Zn₇MgSe₈ (space group No. 216), Sr(Zn) center, an ordered alloy, on the 4b site with 4 Se neighbours at a mean 2.47 Å | hybrid DFT (HSE06) | nearest-neighbor Sr-Se distance (charge state 0) 2.84 Å | Sr displacement from the ideal lattice site, charge state 0 0.03 Å